formula & space group & case & method & result \\
\hline
Ag2GeTe2S & Cmc21 & - & r2SCAN+rVV10, averaged at 300 K & avg. m$_{h}$* 0.87 m₀ \\
Si$_{2}$WZr$_{2}$ & P4/mbm & (111) face & DFT (r2SCAN) & E$_{vac}$ − E$_{F}$ 4.19 eV \\